Relaxed structures from a DFT study of P substituting for Mo at the coincidence interface of tetragonal MoSi2(110) with TiN(001)

They can include metastable forms and reference structures, such as a clean host or a free molecule. Learned potentials proposed many of the starting structures, and made any amorphous part.

A periodic cell (Mo35N48PSi72Ti48), relaxed in r2SCAN with the first 42 atoms held:
204
Lattice="9.0347 0 0 -2.2909 11.755 0 0 0 22.8702" pbc="T T T"
N 0.234 2.967 19.016
N 0.354 5.9 19.038
N 3.402 5.889 19.049
N 6.381 5.885 19.012
N 0.542 8.801 19.038
N 3.549 8.817 19.012
N 6.528 8.812 19.049
N 0.661 11.735 19.016
Ti 1.741 4.432 19.087
Ti 7.868 4.49 19.138
Ti 1.939 7.335 19.089
Ti -1.043 7.367 19.089
Ti 2.062 10.212 19.138
Ti -0.845 10.27 19.087
N 3.169 2.986 19.243
N 6.285 2.974 19.232
Ti 4.832 4.366 19.161
Ti 5.098 10.336 19.161
N -2.274 11.716 19.243
N 3.646 11.728 19.232
Ti 4.453 1.367 19.298
Ti 7.768 1.58 19.298
Ti 4.965 7.351 19.362
Ti 1.593 1.473 19.489
Mo 2.753 3.388 21.63
Mo -1.858 11.313 21.63
Si 2.808 0.728 21.701
Si 0.378 2.219 21.701
Mo 7.155 3.436 21.716
Si 0.463 4.779 21.66
Si 2.681 6.054 21.713
Si 7.207 6.079 21.724
Si 2.723 8.623 21.724
Si 7.25 8.648 21.713
Si 0.433 9.923 21.66
Mo 2.775 11.266 21.716
Si 7.232 0.849 21.844
Si 4.989 2.098 21.844
Si 4.942 4.861 21.774
Si 4.988 9.841 21.774
Mo 0.448 7.351 21.876
Mo 4.965 7.351 21.97
Si 1.566 0.201 1.064
Si 6.089 0.183 1.124
Mo 3.823 1.499 1.098
Mo 8.365 1.526 1.098
Si 1.589 2.822 1.066
Si 6.1 2.842 1.124
Si -0.708 4.133 1.076
Si 3.799 4.111 1.078
Mo 1.56 5.4 1.131
Si -0.691 6.738 1.121
Si 1.553 8.04 1.117
Mo -0.697 9.379 1.127
Si 1.572 10.643 1.074
Si 6.1 10.666 1.071
Mo 6.086 5.399 1.163
Si 3.803 6.739 1.166
Si 6.095 8.04 1.163
Mo 3.814 9.377 1.158
Si 2.7 0.897 3.376
Si 7.231 0.906 3.378
Si 0.428 2.198 3.379
Si 4.936 2.191 3.381
Mo 2.687 3.494 3.376
Mo 7.213 3.494 3.387
Si 0.434 4.812 3.369
Si 4.951 4.815 3.378
Si 2.656 6.102 3.384
Si 7.186 6.112 3.388
Mo 0.416 7.423 3.392
Mo 4.935 7.421 3.402
Si 2.681 8.734 3.382
Si 7.21 8.741 3.385
Si 0.401 10.03 3.369
Si 4.923 10.031 3.369
Mo -1.848 11.35 3.37
Mo 2.658 11.355 3.377
Si 1.54 0.273 5.632
Si 6.063 0.269 5.616
Mo 3.795 1.591 5.649
Mo 8.339 1.573 5.645
Si -0.725 4.186 5.636
Si 3.788 4.18 5.63
Mo 6.064 5.498 5.649
Si 3.803 6.807 5.638
Si 6.042 8.104 5.645
Mo 3.785 9.422 5.621
Si 1.531 10.725 5.622
Si 6.059 10.734 5.622
Si 1.546 2.89 5.654
Si 6.088 2.899 5.661
Mo 1.535 5.486 5.657
Si -0.717 6.81 5.652
Si 1.514 8.093 5.657
Mo -0.732 9.418 5.66
Si 4.893 10.092 7.844
Si 2.679 0.952 7.917
Si 7.214 0.99 7.888
Si 4.915 2.237 7.873
Mo 2.663 3.539 7.942
Mo 7.191 3.546 7.882
Si 0.423 4.868 7.928
Si 4.917 4.87 7.882
Si 2.669 6.141 7.882
Si 7.171 6.175 7.941
Mo 0.394 7.504 7.933
Mo 4.877 7.491 7.869
Si 2.636 8.784 7.881
Si 0.354 10.103 7.91
Mo -1.875 11.42 7.92
Mo 2.628 11.42 7.855
Si 0.382 2.291 7.992
Si 7.178 8.795 7.954
Si 6.071 0.26 10.019
Si 5.955 3.013 10.009
Mo 5.983 5.602 10.008
Mo 3.728 9.491 9.976
P 0.837 6.12 10.148
Si 5.934 8.238 10.092
Si 1.543 10.805 10.07
Si 5.967 10.819 10.081
Si 1.491 0.403 10.164
Mo 3.88 1.565 10.174
Si 1.631 2.84 10.234
Si 3.748 4.216 10.196
Si 3.838 6.991 10.182
Si 1.434 8.368 10.161
Mo -0.815 9.606 10.249
Mo 8.241 1.671 10.254
Si -1.133 7.103 10.85
Si 7.793 4.21 10.887
Ti 3.448 5.746 12.407
Ti -2.209 11.72 12.531
Ti 0.668 11.705 12.547
N 7.666 1.42 12.642
Ti 3.163 2.931 12.633
N 4.569 1.395 12.654
Ti 0.294 2.883 12.691
N 7.841 4.346 12.716
N -1.068 7.229 12.695
Ti 3.526 8.627 12.735
N -0.875 10.15 12.67
Ti 3.639 11.551 12.715
Ti 6.146 2.73 12.776
Ti 6.298 5.78 12.805
Ti 0.542 5.87 12.832
N 2.02 7.254 12.831
N 4.98 7.272 12.844
Ti 0.625 8.807 12.791
Ti 6.542 8.838 12.811
N 2.113 10.204 12.796
N 5.171 10.245 12.795
N 1.61 1.414 12.854
N 4.809 4.299 12.881
N 1.804 4.402 12.859
Ti 7.631 1.399 14.836
N 0.198 2.886 14.843
Ti 7.818 4.353 14.842
N 0.546 8.77 14.836
N 3.56 8.777 14.847
N 6.565 8.777 14.847
N -2.283 11.713 14.838
N 0.714 11.708 14.824
Ti 1.599 1.418 14.857
Ti 4.591 1.41 14.889
N 3.197 2.877 14.88
N 6.208 2.871 14.866
Ti 1.809 4.357 14.913
Ti 4.792 4.355 14.914
N 0.376 5.834 14.853
N 3.393 5.819 14.894
N 6.384 5.814 14.857
Ti -1.063 7.29 14.856
Ti 1.984 7.283 14.905
Ti 4.97 7.284 14.872
Ti -0.876 10.268 14.887
Ti 2.15 10.254 14.864
Ti 5.144 10.258 14.882
N 3.729 11.716 14.863
Ti 3.014 0.014 17.009
N 1.596 1.449 17.026
Ti 0.165 2.877 17.005
Ti 6.218 2.89 17.028
N 1.796 4.386 17.027
N 7.81 4.378 17.013
Ti 0.371 5.853 16.953
Ti 3.429 5.881 17.041
Ti 6.381 5.86 16.983
N -1.051 7.336 16.989
N 1.966 7.322 17.014
N 4.97 7.327 17.024
Ti 0.543 8.809 16.956
Ti 3.571 8.783 17.001
Ti 6.526 8.787 16.98
N -0.885 10.271 16.997
N 2.129 10.274 17.021
N 5.146 10.284 17.046
Ti 3.722 11.743 17.024
Ti 6.743 11.754 17.04
N 7.62 1.439 17.058
N 4.606 1.45 17.073
Ti 3.193 2.905 17.057
N 4.794 4.365 17.066

A periodic cell (Mo35N48PSi72Ti48), relaxed in r2SCAN with the first 42 atoms held:
204
Lattice="9.0347 0 0 -2.2909 11.755 0 0 0 22.8702" pbc="T T T"
N 0.234 2.967 19.016
N 0.354 5.9 19.038
N 3.402 5.889 19.049
N 6.381 5.885 19.012
N 0.542 8.801 19.038
N 3.549 8.817 19.012
N 6.528 8.812 19.049
N 0.661 11.735 19.016
Ti 1.741 4.432 19.087
Ti 7.868 4.49 19.138
Ti 1.939 7.335 19.089
Ti -1.043 7.367 19.089
Ti 2.062 10.212 19.138
Ti -0.845 10.27 19.087
N 3.169 2.986 19.243
N 6.285 2.974 19.232
Ti 4.832 4.366 19.161
Ti 5.098 10.336 19.161
N -2.274 11.716 19.243
N 3.646 11.728 19.232
Ti 4.453 1.367 19.298
Ti 7.768 1.58 19.298
Ti 4.965 7.351 19.362
Ti 1.593 1.473 19.489
Mo 2.753 3.388 21.63
Mo -1.858 11.313 21.63
Si 2.808 0.728 21.701
Si 0.378 2.219 21.701
Mo 7.155 3.436 21.716
Si 0.463 4.779 21.66
Si 2.681 6.054 21.713
Si 7.207 6.079 21.724
Si 2.723 8.623 21.724
Si 7.25 8.648 21.713
Si 0.433 9.923 21.66
Mo 2.775 11.266 21.716
Si 7.232 0.849 21.844
Si 4.989 2.098 21.844
Si 4.942 4.861 21.774
Si 4.988 9.841 21.774
Mo 0.448 7.351 21.876
Mo 4.965 7.351 21.97
Si 1.562 0.183 1.061
Si 6.085 0.164 1.121
Mo 3.819 1.48 1.092
Mo 8.362 1.51 1.093
Si 1.586 2.807 1.065
Si 6.096 2.825 1.121
Si -0.712 4.118 1.073
Si 3.796 4.095 1.073
Mo 1.557 5.384 1.128
Si -0.696 6.721 1.12
Si 1.55 8.023 1.12
Mo -0.701 9.36 1.125
Si 1.567 10.624 1.073
Si 6.095 10.649 1.071
Mo 6.081 5.383 1.159
Si 3.799 6.722 1.166
Si 6.091 8.022 1.167
Mo 3.809 9.359 1.155
Si 2.693 0.862 3.365
Si 7.22 0.872 3.368
Si 0.419 2.167 3.371
Si 4.926 2.156 3.367
Mo 2.68 3.464 3.368
Mo 7.204 3.459 3.37
Si 0.425 4.781 3.367
Si 4.942 4.787 3.377
Si 2.652 6.073 3.389
Si 7.172 6.078 3.39
Mo 0.406 7.389 3.393
Mo 4.924 7.394 3.401
Si 2.674 8.698 3.385
Si 7.199 8.709 3.389
Si 0.392 9.998 3.37
Si 4.917 9.996 3.37
Mo -1.858 11.319 3.361
Mo 2.652 11.316 3.371
Si 1.533 0.229 5.619
Si 6.053 0.219 5.612
Mo 3.789 1.533 5.622
Mo 8.324 1.53 5.632
Si 1.548 2.848 5.63
Si 6.055 2.846 5.607
Si -0.734 4.143 5.623
Si 3.779 4.137 5.649
Mo 1.521 5.444 5.648
Mo 6.043 5.445 5.639
Si -0.731 6.763 5.644
Si 3.791 6.753 5.646
Mo -0.749 9.382 5.649
Mo 3.78 9.366 5.637
Si 1.521 10.677 5.616
Si 6.055 10.687 5.618
Si 1.495 8.05 5.665
Si 6.03 8.054 5.663
Mo 7.182 3.449 7.827
Si 4.905 10.038 7.847
Si 2.679 0.899 7.901
Si 7.196 0.912 7.872
Si 0.393 2.217 7.921
Si 4.902 2.185 7.864
Mo 2.652 3.49 7.91
Si 0.364 4.853 7.913
Si 2.616 6.115 7.929
Mo 4.872 7.435 7.896
Mo 0.37 7.458 7.9
Si 2.624 8.75 7.866
Si 0.349 10.044 7.909
Mo -1.872 11.373 7.912
Mo 2.616 11.37 7.852
Si 4.932 4.819 7.96
Si 7.12 6.091 7.962
Si 7.178 8.724 7.975
Si 6.041 0.237 10.002
Si 5.965 3.01 10.005
Mo 3.752 9.444 9.971
Mo 3.836 1.545 10.15
Si -0.744 4.184 10.057
Si 3.749 4.189 10.12
Mo 1.447 5.482 10.11
Si 1.492 8.169 10.096
Si 5.983 8.269 10.136
Si 1.559 10.719 10.082
Si 5.989 10.783 10.083
Si 1.489 0.389 10.156
Mo 8.233 1.597 10.215
Si 1.583 2.868 10.19
Si 3.592 6.92 10.184
Mo -0.761 9.561 10.275
P 6.681 5.977 10.352
Si -0.54 7.111 10.862
Ti 0.654 11.712 12.43
Ti 0.254 2.981 12.515
N 4.59 1.433 12.626
N 7.709 1.473 12.591
Ti -2.195 11.753 12.553
Ti 3.178 2.923 12.734
Ti 6.287 2.88 12.686
Ti 3.421 5.835 12.696
N -0.986 7.289 12.742
Ti 3.579 8.694 12.747
N -0.851 10.175 12.662
Ti 3.636 11.607 12.696
N 1.607 1.454 12.838
N 1.832 4.421 12.834
N 4.846 4.369 12.806
N 7.83 4.368 12.834
Ti 6.353 5.8 12.82
N 5.014 7.3 12.841
Ti 0.665 8.843 12.845
Ti 6.554 8.815 12.758
N 2.128 10.252 12.801
N 5.184 10.273 12.8
Ti 0.486 5.847 12.893
N 2.017 7.323 12.871
Ti 4.619 1.438 14.847
Ti 7.643 1.436 14.824
Ti 1.605 1.45 14.815
N 0.207 2.909 14.845
N 3.582 8.812 14.849
N 6.587 8.804 14.838
N -2.272 11.741 14.821
N 0.727 11.743 14.837
N 3.751 11.748 14.844
N 3.214 2.905 14.862
N 6.22 2.892 14.863
Ti 7.799 4.346 14.88
Ti 1.811 4.376 14.922
Ti 4.815 4.359 14.896
N 3.409 5.845 14.877
N 6.414 5.841 14.871
N 0.391 5.856 14.892
Ti -1.029 7.32 14.867
Ti 2.01 7.336 14.924
Ti 5.001 7.321 14.862
N 0.564 8.805 14.86
Ti -0.86 10.298 14.883
Ti 2.172 10.298 14.869
Ti 5.159 10.285 14.865
Ti 0.01 0.013 17.027
Ti 3.015 0.031 17.018
Ti 6.022 0.011 17.011
N 1.6 1.459 17.015
Ti 0.177 2.88 17.021
Ti 3.201 2.914 17.007
Ti 6.226 2.905 17.046
N 1.801 4.394 17.031
N 7.818 4.386 17.033
Ti 0.375 5.863 16.968
Ti 3.437 5.893 17.029
Ti 6.377 5.878 16.99
N -1.047 7.349 16.997
N 1.973 7.336 17.026
N 4.98 7.342 17.022
Ti 0.549 8.827 16.958
Ti 3.583 8.796 16.998
Ti 6.536 8.805 16.998
N -0.879 10.285 16.994
N 2.135 10.292 17.025
N 5.154 10.299 17.043
N 4.613 1.462 17.065
N 7.628 1.453 17.054
N 4.804 4.378 17.053

A periodic cell (Mo35N48PSi72Ti48), relaxed in r2SCAN with the first 42 atoms held:
204
Lattice="9.0347 0 0 -2.2909 11.755 0 0 0 22.8702" pbc="T T T"
N 0.234 2.967 19.016
N 0.354 5.9 19.038
N 3.402 5.889 19.049
N 6.381 5.885 19.012
N 0.542 8.801 19.038
N 3.549 8.817 19.012
N 6.528 8.812 19.049
N 0.661 11.735 19.016
Ti 1.741 4.432 19.087
Ti 7.868 4.49 19.138
Ti 1.939 7.335 19.089
Ti -1.043 7.367 19.089
Ti 2.062 10.212 19.138
Ti -0.845 10.27 19.087
N 3.169 2.986 19.243
N 6.285 2.974 19.232
Ti 4.832 4.366 19.161
Ti 5.098 10.336 19.161
N -2.274 11.716 19.243
N 3.646 11.728 19.232
Ti 4.453 1.367 19.298
Ti 7.768 1.58 19.298
Ti 4.965 7.351 19.362
Ti 1.593 1.473 19.489
Mo 2.753 3.388 21.63
Mo -1.858 11.313 21.63
Si 2.808 0.728 21.701
Si 0.378 2.219 21.701
Mo 7.155 3.436 21.716
Si 0.463 4.779 21.66
Si 2.681 6.054 21.713
Si 7.207 6.079 21.724
Si 2.723 8.623 21.724
Si 7.25 8.648 21.713
Si 0.433 9.923 21.66
Mo 2.775 11.266 21.716
Si 7.232 0.849 21.844
Si 4.989 2.098 21.844
Si 4.942 4.861 21.774
Si 4.988 9.841 21.774
Mo 0.448 7.351 21.876
Mo 4.965 7.351 21.97
Si 1.567 0.178 1.06
Si 6.091 0.159 1.119
Mo 3.824 1.476 1.087
Mo 8.367 1.504 1.088
Si 1.59 2.8 1.061
Si 6.101 2.819 1.119
Si -0.706 4.112 1.073
Si 3.802 4.09 1.072
Mo 1.562 5.379 1.121
Si -0.69 6.715 1.116
Si 1.556 8.019 1.117
Mo -0.696 9.356 1.119
Mo 3.814 9.354 1.15
Si 1.572 10.62 1.072
Si 6.101 10.645 1.07
Mo 6.088 5.378 1.151
Si 3.804 6.717 1.162
Si 6.097 8.018 1.164
Si 2.706 0.852 3.364
Si 7.231 0.861 3.364
Si 4.936 2.144 3.369
Si 0.43 2.155 3.364
Mo 7.213 3.449 3.364
Mo 2.688 3.454 3.352
Si 0.436 4.771 3.363
Si 4.951 4.774 3.365
Si 2.664 6.063 3.38
Si 7.189 6.07 3.377
Mo 0.419 7.382 3.38
Mo 4.938 7.381 3.39
Si 2.687 8.691 3.379
Si 7.212 8.699 3.382
Si 0.405 9.989 3.364
Si 4.927 9.987 3.368
Mo -1.845 11.309 3.357
Mo 2.664 11.306 3.359
Si 1.556 0.21 5.623
Si 6.069 0.206 5.603
Mo 3.813 1.519 5.607
Mo 8.34 1.509 5.617
Si 1.559 2.822 5.612
Si 6.072 2.828 5.633
Si -0.726 4.122 5.614
Si 3.791 4.117 5.609
Mo 1.538 5.43 5.632
Mo 6.066 5.43 5.616
Si -0.709 6.748 5.635
Si 3.808 6.748 5.641
Si 1.518 8.038 5.638
Si 6.045 8.042 5.646
Mo -0.73 9.366 5.638
Mo 3.788 9.358 5.622
Si 1.532 10.665 5.611
Si 6.067 10.671 5.621
Mo 2.627 3.506 7.843
Si 4.907 4.81 7.847
Si 4.918 9.99 7.845
Mo 2.666 11.302 7.814
Si 7.2 0.884 7.867
Si 0.396 2.182 7.885
Si 4.893 2.159 7.909
Mo 7.183 3.457 7.862
Si 0.386 4.803 7.892
Si 2.632 6.102 7.923
Si 7.164 6.101 7.898
Mo 0.382 7.417 7.89
Mo 4.919 7.405 7.875
Si 2.649 8.701 7.891
Si 7.194 8.723 7.949
Si 0.386 10.031 7.908
Mo -1.853 11.353 7.913
Si 2.739 0.901 7.951
Si 6.013 0.177 10.006
Si 5.931 2.881 10.004
Mo 6.023 5.433 10.006
Mo 3.783 9.358 10.001
Si 1.409 2.879 10.105
Si 3.733 4.215 10.057
Mo 1.47 5.426 10.092
Si 1.607 10.58 10.088
Si 5.95 10.645 10.059
Si 1.231 0.228 10.246
Mo 8.176 1.563 10.246
Si 8.195 4.192 10.151
Si -0.726 6.768 10.208
Si 3.757 6.808 10.184
Si 1.492 8.033 10.198
Si 6.053 7.989 10.195
Mo -0.734 9.449 10.196
P 3.188 1.333 10.37
Ti 3.2 2.879 12.337
Ti 0.632 11.68 12.378
N 7.687 1.48 12.626
Ti 0.271 2.973 12.607
Ti 6.28 2.981 12.69
Ti 3.415 5.8 12.681
Ti 6.443 5.925 12.706
Ti 3.534 8.704 12.7
N -0.867 10.185 12.698
Ti 3.662 11.65 12.689
Ti -2.259 11.728 12.661
N 4.652 1.467 12.812
N 1.841 4.409 12.818
N 7.863 4.42 12.809
Ti 0.391 5.883 12.805
N -1.049 7.312 12.83
N 1.998 7.327 12.838
Ti 0.572 8.785 12.835
Ti 6.561 8.818 12.776
N 2.113 10.259 12.837
N 5.164 10.286 12.816
N 1.63 1.46 12.858
N 4.805 4.349 12.858
N 4.981 7.326 12.89
Ti 1.633 1.459 14.813
Ti 4.621 1.477 14.823
Ti 7.642 1.451 14.832
N 0.211 2.918 14.831
N -2.275 11.751 14.84
N 6.03 0.007 14.864
N 3.217 2.923 14.921
N 6.23 2.916 14.86
Ti 1.819 4.377 14.892
Ti 4.812 4.38 14.867
Ti 7.806 4.371 14.866
N 0.389 5.858 14.853
N 3.395 5.85 14.857
N 6.398 5.852 14.852
Ti -1.053 7.322 14.903
Ti 1.993 7.332 14.904
Ti 4.981 7.324 14.861
N 0.55 8.806 14.861
N 3.564 8.817 14.853
N 6.571 8.815 14.856
Ti -0.863 10.302 14.894
Ti 2.155 10.307 14.863
Ti 5.131 10.284 14.876
N 0.725 11.749 14.866
Ti 0.009 0.02 17.009
Ti 3.021 0.038 17.028
Ti 6.014 0.02 17.045
N 1.604 1.467 17.027
Ti 0.182 2.894 17.01
Ti 6.223 2.913 17.049
N 1.799 4.395 17.021
N 7.815 4.395 17.024
Ti 0.375 5.867 16.963
Ti 3.427 5.888 17.024
Ti 6.377 5.877 17.012
N -1.053 7.35 17.016
N 1.966 7.337 17.017
N 4.972 7.343 17.02
Ti 0.545 8.824 16.957
Ti 3.568 8.8 17.015
Ti 6.522 8.798 17.004
N -0.883 10.287 17.005
N 2.133 10.293 17.029
N 5.146 10.303 17.047
N 4.61 1.47 17.09
N 7.627 1.46 17.06
Ti 3.196 2.912 17.07
N 4.8 4.381 17.058

A slab (Mo35N48PSi72Ti48), relaxed in r2SCAN with the first 42 atoms held:
204
Lattice="9.0347 0 0 -2.2909 11.755 0 0 0 33.37" pbc="T T F"
N 0.235 2.967 12.846
N 6.382 5.885 12.843
N 3.549 8.816 12.843
N 0.661 11.734 12.846
Ti 1.741 4.432 12.917
N 0.354 5.9 12.868
N 3.402 5.889 12.88
Ti 1.939 7.334 12.92
Ti -1.043 7.367 12.92
N 0.542 8.801 12.868
N 6.528 8.812 12.88
Ti -0.845 10.269 12.917
Ti 4.832 4.366 12.992
Ti 7.868 4.489 12.969
Ti 2.062 10.212 12.969
Ti 5.098 10.335 12.992
Ti 4.453 1.366 13.128
Ti 7.769 1.58 13.128
N 3.169 2.985 13.073
N 6.285 2.974 13.062
N -2.274 11.716 13.073
N 3.646 11.727 13.062
Ti 4.965 7.35 13.192
Ti 1.593 1.473 13.319
Si 2.808 0.728 15.532
Si 0.379 2.218 15.532
Mo 2.753 3.388 15.46
Mo 7.155 3.435 15.546
Si 0.463 4.778 15.491
Si 2.681 6.053 15.543
Si 7.25 8.648 15.543
Si 0.433 9.923 15.491
Mo -1.858 11.313 15.46
Mo 2.775 11.266 15.546
Si 4.943 4.86 15.604
Si 7.207 6.079 15.554
Si 2.724 8.622 15.554
Si 4.988 9.841 15.604
Si 7.232 0.849 15.675
Si 4.99 2.097 15.675
Mo 0.448 7.35 15.706
Mo 4.965 7.35 15.801
N 1.593 1.473 6.526
N 1.776 4.408 6.538
N 4.787 4.405 6.546
N 7.796 4.406 6.53
N -1.058 7.349 6.527
N 1.954 7.352 6.527
N 4.965 7.35 6.495
N -0.88 10.293 6.538
N 2.135 10.295 6.53
N 5.143 10.296 6.546
N 4.609 1.474 6.563
N 7.612 1.472 6.563
Ti 3.01 0.012 6.715
Ti 6.024 0.009 6.737
Ti 9.03 0.007 6.733
Ti 0.177 2.934 6.715
Ti 3.191 2.939 6.733
Ti 6.198 2.937 6.737
Ti 0.357 5.873 6.689
Ti 3.376 5.879 6.695
Ti 6.377 5.875 6.691
Ti 0.539 8.828 6.689
Ti 3.553 8.826 6.691
Ti 6.555 8.822 6.695
N -0.002 0.009 8.731
N 3.007 0.005 8.704
N 6.019 0.007 8.741
Ti 1.593 1.473 8.709
N 0.179 2.941 8.704
N 3.188 2.937 8.732
N 6.202 2.939 8.74
Ti 1.784 4.413 8.734
Ti 4.787 4.408 8.746
Ti 7.793 4.405 8.713
N 0.357 5.878 8.665
N 3.376 5.879 8.685
N 6.379 5.879 8.68
Ti 1.952 7.344 8.714
Ti -1.057 7.357 8.714
Ti 4.965 7.351 8.668
N 0.538 8.823 8.665
N 3.552 8.822 8.68
N 6.554 8.821 8.685
Ti -0.888 10.288 8.734
Ti 2.138 10.296 8.713
Ti 5.143 10.293 8.745
Ti 4.612 1.475 8.763
Ti 7.61 1.471 8.763
Ti 0.01 0.03 10.844
Ti 3.003 0.033 10.815
Ti 0.184 2.913 10.815
Ti 3.177 2.916 10.844
Ti 0.354 5.874 10.782
Ti 3.424 5.909 10.82
Ti 6.372 5.891 10.813
N 1.954 7.344 10.836
N -1.058 7.357 10.836
N 4.965 7.35 10.835
Ti 0.542 8.827 10.782
Ti 3.558 8.81 10.813
Ti 6.507 8.792 10.821
Ti 5.998 0.01 10.877
N 1.593 1.473 10.878
N 4.605 1.479 10.937
N 7.617 1.467 10.937
Ti 6.224 2.936 10.877
N 1.788 4.415 10.852
N 4.79 4.394 10.89
N 7.801 4.409 10.863
N -0.892 10.287 10.852
N 2.129 10.292 10.863
N 5.141 10.307 10.89
Si 6.105 0.144 17.828
Si 1.582 0.163 17.768
Mo 3.84 1.459 17.795
Mo 8.381 1.487 17.796
Si 1.605 2.783 17.77
Si 6.116 2.803 17.83
Si -0.691 4.097 17.779
Si 3.816 4.074 17.78
Mo 1.577 5.361 17.828
Si -0.675 6.699 17.826
Si 1.57 8.001 17.826
Mo -0.682 9.34 17.827
Si 1.586 10.604 17.779
Si 6.114 10.627 17.778
Mo 6.102 5.364 17.86
Si 3.818 6.7 17.872
Si 6.111 8 17.873
Mo 3.828 9.337 17.86
Si 2.73 0.822 20.081
Si 7.254 0.829 20.078
Si 0.456 2.127 20.078
Si 4.966 2.119 20.082
Mo 2.719 3.42 20.066
Mo 7.241 3.426 20.08
Si 0.465 4.743 20.086
Si 4.976 4.743 20.08
Si 2.688 6.032 20.102
Si 7.22 6.04 20.095
Mo 4.964 7.348 20.108
Mo 0.446 7.354 20.088
Si 2.711 8.659 20.096
Si 7.241 8.666 20.098
Si 0.434 9.958 20.081
Si 4.953 9.958 20.079
Mo -1.821 11.278 20.069
Mo 2.69 11.277 20.079
Si 1.589 0.162 22.334
Si 6.104 0.164 22.337
Mo 3.848 1.48 22.339
Mo 8.366 1.476 22.325
Si 1.592 2.79 22.334
Si 6.117 2.785 22.338
Si 3.829 4.086 22.338
Mo 1.577 5.394 22.345
Mo 6.102 5.388 22.345
Mo 3.831 9.308 22.343
Si 1.576 10.622 22.349
Si 6.096 10.619 22.335
Si -0.671 4.083 22.366
Si -0.663 6.699 22.361
Si 3.835 6.695 22.378
Si 1.567 7.991 22.362
Si 6.086 7.997 22.358
Mo -0.678 9.301 22.354
Mo -1.831 11.281 24.549
Si 2.74 0.825 24.618
Si 7.258 0.822 24.611
Si 0.446 2.112 24.592
Si 4.97 2.114 24.625
Mo 2.715 3.428 24.572
Mo 7.251 3.428 24.591
Si 4.987 4.737 24.598
Si 7.216 6.034 24.611
Mo 4.955 7.337 24.603
Si 2.719 8.674 24.616
Si 0.421 9.972 24.65
Si 4.945 9.956 24.612
Mo 2.7 11.273 24.581
Si 0.493 4.758 24.708
Si 2.668 6.024 24.725
Mo 0.445 7.356 24.652
Si 7.224 8.68 24.653
Si 1.573 0.142 26.831
Si 6.091 0.125 26.843
Mo 8.38 1.431 26.761
Mo 3.838 1.506 26.772
Si 1.602 2.709 26.794
Si 3.852 4.078 26.786
Mo 6.108 5.357 26.752
Mo -0.7 9.34 26.814
Mo 3.857 9.31 26.767
Si 6.12 10.624 26.807
Si 6.142 2.785 26.87
Si -0.737 4.012 26.879
Si -0.702 6.635 26.903
Si 3.921 6.709 26.883
Si 1.645 8.003 26.907
Si 6.079 7.953 26.881
Si 1.617 10.63 26.877
P 0.251 7.696 28.597
